Computed values

cubic CrIr2Sn (Fm-3m, No. 225) by DFT-HSE06 -> DOS within ~0.2 eV of E_F 0.385 states/eV per atom, spin polarisation in the vicinity of the Fermi level 86.19 %, maximum local spin moment 3.413 μB
tetragonal AgCu (P4/mmm, No. 123) by DFT (LDA) -> DOS within ~0.2 eV of E_F 0.278 states/eV per atom, mean carrier speed at the Fermi energy 10.18 10⁵ m/s
orthorhombic TiRuNi3Si3 (Amm2, No. 38) by OFR2 -> DOS within ~0.2 eV of E_F 0.517 states/eV per atom
NaCl-type InP, ε_biax = -1.5% in the (001) plane by DFT (LDA) -> DOS within ~0.2 eV of E_F 0.507 states/eV per atom, mean carrier speed at the Fermi energy 7.737 10⁵ m/s, elastic strain energy 5.287 meV per atom, average in-plane stress (tensile positive) -3.116 GPa
tetragonal BaAl2NbO6 (I-42m, No. 121) by revTPSS -> DOS within ~0.2 eV of E_F 0.530 states/eV per atom
tetragonal FeCo2PtN (P4/mmm, No. 123), at 3 gigapascals by DFT-PBEsol -> DOS within ~0.2 eV of E_F 0.851 states/eV per atom, spin polarisation in the vicinity of the Fermi level -56.87 %, maximum local spin moment 2.554 μB, MAE (positive for easy axis) -0.047 meV per atom, magnetocrystalline anisotropy energy per unit volume (positive values favor an easy axis) -0.707 MJ/m³, orbital moment of the most magnetic element 0.034 μB
AlTe (Fm-3m), on the lattice of InTe by DFT-r2SCAN -> DOS within ~0.2 eV of E_F 0.524 states/eV per atom, mean carrier speed at the Fermi energy 8.427 10⁵ m/s
tetragonal NiBiNO (P4/nmm, No. 129) by N12 -> DOS within ~0.2 eV of E_F 0.245 states/eV per atom
hexagonal CoIrSi (P63/mmc, No. 194) by DFT-r2SCAN -> DOS within ~0.2 eV of E_F 0.617 states/eV per atom
tetragonal CuPbOS (P4/nmm, No. 129) by DFT-HSE06 (remark: doubtful: the average over energy may be far from the value at the Fermi level itself, and can even change the other way) -> DOS within ~0.2 eV of E_F 0.250 states/eV per atom
hexagonal Ti4InPbN2 (P-6m2, No. 187), ε_biax = -2.4% in the (0001) plane by r2SCAN-L -> DOS within ~0.2 eV of E_F 0.679 states/eV per atom, elastic strain energy 9.355 meV per atom, average in-plane stress (tensile positive) -2.559 GPa
NpCuPO (P4/nmm) by DFT-r2SCAN -> DOS within ~0.2 eV of E_F 0.901 states/eV per atom, spin polarisation in the vicinity of the Fermi level 88.37 %, maximum local spin moment 2.857 μB
rhombohedral SnSb3 (R-3m, No. 166), uniaxially strained by -2% along [11-20] by TASK -> DOS within ~0.2 eV of E_F 0.258 states/eV per atom
hexagonal CrPdP (P-62m, No. 189), 120° magnetically ordered state by DFT-HSE06 -> DOS within ~0.2 eV of E_F 0.356 states/eV per atom, maximum local spin moment 3.309 μB
cubic Hf3Al (Pm-3n, No. 223) by AM05 -> DOS within ~0.2 eV of E_F 0.960 states/eV per atom, isotropic shear modulus μ (Hill approximation) 60.95 GPa, Young's modulus (Voigt–Reuss–Hill average) 155.8 GPa, second-order elastic constant C11 229.9 GPa, second-order elastic constant C12 60.75 GPa, second-order elastic constant C44 48.83 GPa
hexagonal SrRhO3 (P63/mmc, No. 194) by TPSS -> DOS within ~0.2 eV of E_F 0.461 states/eV per atom